DFT results

With HSE06 on r2SCAN geometries, we obtain for a Zn atom (bonded to 4 O and 1 H; to 4 O without the defect; 2.18 Å from the defect) at an O vacancy holding one H (charge -1; as H on metal; the missing O was bonded to 1 In, 1 Ga and 2 Zn; nearest metals Ga at 1.2 Å, Ga at 1.7 Å, Ga at 2.8 Å, Zn at 3.0 Å and In at 3.3 Å) in amorphous InGaZnO4 (cooled at 3 K/ps) (remark: such values missed their lab check; a learned potential made the glass; it may ionize in a larger cell; metals trap two of the electrons, and in HSE06 such forms are almost never as stable as charge +1) an electric quadrupole interaction constant C_Q(⁶⁷Zn) of -37.7 MHz.